Simulation summary

compound; symmetry; method; bulk modulus [GPa]
AgPd6Nb; Cmmm; r2SCAN; 185
Rh7GaBa8F40; P-1; r2SCAN; 56
Gd2HfN3; P-3m1; r2SCAN; 196
ZrP2; Pnma; r²SCAN+rVV10; 134
CrSrHO2; P4/mmm; r2SCAN; 144
Ir7AuN16; P1; r2SCAN; 331
Ni3Co3Fe; R3; r2SCAN; 215
A15 IrMo3; -; r2SCAN; 299
CuNiYSi2; I-4m2; r2SCAN; 137
Au2Mg3Sc; Pmc21; r2SCAN; 72
Heusler Co2TiSn; Fm-3m; r2SCAN; 172
pyrochlore Mn2Lu2O7; -; r2SCAN; 221
SnTa5; Cmmm; r2SCAN; 193
MoTaTi; C2/m; r²SCAN+rVV10; 193
AlGaTe3; Cc; r²SCAN+rVV10; 31
ordered PbZr0.2Ti0.8O3; Cmm2; r²SCAN+rVV10; 106